Simulation summary

| formula | case | functional | remark | result |
|---|---|---|---|---|
| cyclo-CH2CHCHCHCHCH adsorbed on Ru(0001) | - | RPBE//rev-vdW-DF2 | the same calculation in rev-vdW-DF2 missed its lab check | formation energy (against CH4(g) and H2(g)) 6.37 eV |
| adsorbed CH2CH on Rh(111) | - | optB88-vdW//rev-vdW-DF2 | the same calculation in rev-vdW-DF2 missed its lab check | formation energy (against CH4(g) and H2(g)) 1.63 eV |
| single N-for-O substitution in amorphous-phase InGaZnO4 | fourfold O site in the pristine host with Ga at 1.83 Å and In at 2.11, 2.18 and 2.27 Å, E_F = E_C, ½N2 and ½O2 as references | r2SCAN | a learned potential made the glass; not checked against measurements, and a related check on crystals missed; a single hole may be bound too weakly; one site in one model | formation energy (charge 0) 5.00 eV |
| adsorbed IrHF5 on Ir(111) | - | r²SCAN+rVV10//rev-vdW-DF2 | the same calculation in rev-vdW-DF2 missed its lab check; some starts fell apart, so it may be short-lived | formation energy (against Ir(s), HF(g) and H2(g)) 2.18 eV |
| adsorbed CH3C on Mo(321) | - | RPBE//rev-vdW-DF2 | the same calculation in rev-vdW-DF2 missed its lab check | formation energy (against CH4(g) and H2(g)) 1.71 eV |
| Cp adsorbed on Si-terminated C54-TiSi2(111) precovered with 8.8 Si per nm² | periodic surface cell of 1.36 square nanometres | r²SCAN+rVV10//rev-vdW-DF2 | the same calculation in rev-vdW-DF2 missed its lab check on clean surfaces | formation energy (against CH4(g) and H2(g)) 6.03 eV; change in adsorption energy from the clean surface (positive if weaker) -0.01 eV |